{"compound": "fluorinated (-111) facet of m-ZrO2 carrying 18.0 F per square nanometre", "system": "reaction Zr* + 4 F* + pyridine(g) → Zr vacancy + ZrF4(py)(g) (py = pyridine) at a top Zr atom (originally bonded to already come out onto the surface, 6.4 Å from its site, and has 6 F), rebuilt surface structure, A_cell = 1.33 nm²", "method": "RPBE//r2SCAN+rVV10", "remark": "not checked against measurements; the surface has many rebuilt forms, and lower ones may exist; the surface is metastable, as it has a lower form", "overall reaction energy per atom removed [eV]": 0.26}
{"compound": "HfF4(100) with one added HfF4 unit", "system": "reaction Hf* + 4 F* + CH4(g) → HfF3(CH3)(g) + HF(g) at the added Hf atom (originally bonded to 6 F), surface unit cell of 1.52 nm²", "method": "r2SCAN+rVV10", "remark": "this method missed its lab check on which materials etch", "overall reaction energy per atom removed [eV]": 4.40}